Crystal; System; Method; Remark; Result
β-Si3N4(0001) with 6.0 NH2 and 6.0 NH per nm²; etch step (*N)2(*NH)SiF + HF(g) + H2O(g) → (*N)(*NH)SiF2 + *NH + H2O(g) (HF breaking the Si-N back bond (to *N), with H2O as the proton's relay), 1.50 nm² cell; r2SCAN+rVV10; -; "equilibrium length of the newly formed Si-F bond in the optimized product structure 1.60 Å; equilibrium length of the newly formed N-H bond in the optimized product structure 1.01 Å"
Cl/Si(100)-(2×1) with Cl-Si-Si-Cl dimers; etch step (*Si)2(*SiCl)Si• + XeF2(g) → (*Si)2(*SiCl)SiF + XeF(g) (the dangling bond taking F from XeF2), 1.18 nm² cell; r2SCAN+rVV10; -; Si–F distance of the newly created bond at the product geometry 1.60 Å
α-cristobalite SiO2(101) at a single-silanol coverage of 4.9 groups/nm²; etch step (*O)3SiF + CH3F(g) → (*O)2SiF2 + *OCH3 (CH3F breaking the Si-O back bond), 1.63 nm² cell; r2SCAN+rVV10; -; "Si–F distance of the newly created bond at the product geometry 1.57 Å; O–C distance of the newly created bond at the product geometry 1.44 Å"
Si0.5Ge0.5(100)-(2×1):F (one F per dimer atom); etch step (*GeF)(*Si)2SiF + HF(g) → (*Si)2SiF2 + *GeHF (HF breaking the Si-Ge dimer bond), at the Si that starts bonded to F at 1.60, Si at 2.35, Si at 2.36 and Ge at 2.47 Å, whose 2.47 Å bond breaks, 1.22 nm² cell; r2SCAN+rVV10; one random arrangement of the alloy; "Si–F distance of the newly created bond at the product geometry 1.60 Å; Ge–H distance of the newly created bond at the product geometry 1.52 Å"
(0001)-oriented 4H-SiC in which every outermost silicon atom carries one hydrogen atom; etch step (*C)3SiH + F2(g) → (*C)2SiHF + *CF (F2 breaking the Si-C back bond), 0.98 nm² cell; r2SCAN+rVV10; "a ligand bridges two atoms, which the equation doesn't show; on the hexagonally stacked one of this polytype's two terraces"; "Si–F distance of the newly created bond at the product geometry 1.62 Å; C–F distance of the newly created bond at the product geometry 1.47 Å"
amorphous Si2N2O with 1.7 NH2, 3.4 OH and 3.4 NH per nm²; etch step (*NH)2(*O)SiF + HF(g) + NH3(g) → (*NH)(*O)SiF2 + *NH2 + NH3(g) (HF breaking the Si-N back bond, with NH3 as the proton's relay), at the Si that starts bonded to F at 1.59, O at 1.64, N at 1.69 and N at 1.71 Å, whose 1.71 Å bond breaks, 1.18 nm² cell; r2SCAN+rVV10; "its edge-sharing tetrahedra may be unusually reactive; one patch of a glass that a learned potential made; one site of one small amorphous model; the surface is metastable, as it has a lower form"; "Si–F distance of the newly created bond at the product geometry 1.58 Å; N–H distance of the newly created bond at the product geometry 1.01 Å"